| Crystal | Space group | experiment | Theory | Result |
|---|---|---|---|---|
| Rb2N2Se | C2/c | - | r²SCAN+rVV10 shifted to the HSE06 gap | refractive index at 589 nm (at 19° from a) 2.33; refractive index at 589 nm (along b) 2.35; refractive index at 589 nm (at 39° from c) 2.36 |
| Li2MoSiN4 | I-4 | - | r²SCAN shifted to the HSE06 gap | refractive index at 589 nm (across c) 2.46; refractive index at 589 nm (along c) 2.54 |
| Sr3WO5Cl2 | Cmcm | - | r²SCAN shifted to the HSE06 gap | refractive index at 589 nm (along a) 1.87; refractive index at 589 nm (along b) 1.83; refractive index at 589 nm (along c) 1.87 |
| C14H11DyN2O11 | P-1 | - | r²SCAN+rVV10 shifted to the HSE06 gap | refractive index at 589 nm (at 22° from c) 1.56; refractive index at 589 nm (at 22° from a) 1.93; refractive index at 589 nm (at 30° from b) 2.03 |
| NiO2 | P63mc | - | r²SCAN+U+rVV10 shifted to the HSE06 gap | refractive index at 589 nm (across c) 3.61; refractive index at 589 nm (along c) 2.80 |
| Tl3TcBr7 | Cm | - | r²SCAN+rVV10 shifted to the HSE06 gap | refractive index at 589 nm (nearly perpendicular to the bc plane) 2.59; refractive index at 589 nm (along b) 2.93; refractive index at 589 nm (at 6° from c) 3.12 |
| SrIn2PaCl8 | Pmmm | - | r²SCAN+rVV10 shifted to the HSE06 gap | refractive index at 589 nm (along a) 1.94; refractive index at 589 nm (along b) 2.02; refractive index at 589 nm (along c) 1.95 |
| TlGd(PO4)2 | I-4m2 | - | r²SCAN shifted to the HSE06 gap | refractive index at 589 nm (across c) 1.87; refractive index at 589 nm (along c) 1.92 |
| BaBiRuO6 | P312 | - | r²SCAN shifted to the HSE06 gap | refractive index at 589 nm (across c) 3.03; refractive index at 589 nm (along c) 2.23 |
| C14H16N2O6Zn | P21/c | - | r²SCAN+rVV10 shifted to the HSE06 gap | refractive index at 589 nm (along b) 1.63; refractive index at 589 nm (at 14° from a) 1.74; refractive index at 589 nm (at 49° from c) 1.83 |
| Tl2TiSb2Se6 | C2/m | - | r²SCAN+rVV10 shifted to the HSE06 gap | refractive index at 589 nm (along b) 2.64; refractive index at 589 nm (at 8° from a) 2.89; refractive index at 589 nm (nearly perpendicular to the ab plane) 4.24 |
| Ca5PuN4 | C2/m | - | r²SCAN shifted to the HSE06 gap | refractive index at 589 nm (at 14° from b) 2.29; refractive index at 589 nm (at 20° from a) 2.62; refractive index at 589 nm (at 28° from c) 2.97 |
| Rb4Cd2PbSn | Amm2 | - | r²SCAN shifted to the HSE06 gap | refractive index at 589 nm (along a) 4.40; refractive index at 589 nm (along b) 2.35; refractive index at 589 nm (along c) 4.90 |
| NaLiTcF6 | P-31c | - | r²SCAN shifted to the HSE06 gap | refractive index at 589 nm (across c) 1.54; refractive index at 589 nm (along c) 1.51 |
| CrVMo2O6 | R3 | - | r²SCAN+U shifted to the HSE06 gap | refractive index at 589 nm (across c) 2.63; refractive index at 589 nm (along c) 3.00 |
| InSbO4 | I41md | - | r²SCAN shifted to the HSE06 gap | refractive index at 589 nm (across c) 2.01; refractive index at 589 nm (along c) 2.07 |
| C12H8Cl2N4Pd | P21/c | - | r²SCAN+rVV10 shifted to the HSE06 gap | refractive index at 589 nm (at 7° from a) 1.62; refractive index at 589 nm (nearly perpendicular to the ab plane) 1.96; refractive index at 589 nm (along b) 2.07 |
| ordered Mg0.25Zn0.75CO3 | R-3 | - | r²SCAN shifted to the HSE06 gap | refractive index at 589 nm (across c) 1.81; refractive index at 589 nm (along c) 1.60 |
| CoBPO4(OH)2 | P3121 | - | r²SCAN+U shifted to the HSE06 gap | refractive index at 589 nm (across c) 1.64; refractive index at 589 nm (along c) 1.67 |
| Tl2Ac2HfS6 | C2/m | - | r²SCAN+rVV10 shifted to the HSE06 gap | refractive index at 589 nm (nearly perpendicular to the bc plane) 2.59; refractive index at 589 nm (along b) 2.67; refractive index at 589 nm (at 6° from c) 2.70 |
| Sc3AlSe6 | Cmc21 | - | r²SCAN shifted to the HSE06 gap | refractive index at 589 nm (along a) 3.23; refractive index at 589 nm (along b) 3.10; refractive index at 589 nm (along c) 3.07 |
| CrCmO4 | I4122 | - | r²SCAN+U shifted to the HSE06 gap | refractive index at 589 nm (across c) 2.84; refractive index at 589 nm (along c) 3.01 |
| Tl2Cr2GeS6 | C2/m | - | r²SCAN shifted to the HSE06 gap | refractive index at 589 nm (at 24° from c) 3.57; refractive index at 589 nm (at 38° from b) 3.65; refractive index at 589 nm (at 33° from a) 3.72 |
| high-BaSi2O5 | - | BaSi2O5 (amorphous): refractive index = 1.609 (at 589 nm, glass) | r²SCAN shifted to the HSE06 gap | refractive index at 589 nm (along b) 1.60; refractive index at 589 nm (nearly perpendicular to the bc plane) 1.61; refractive index at 589 nm (at 3° from c) 1.63 |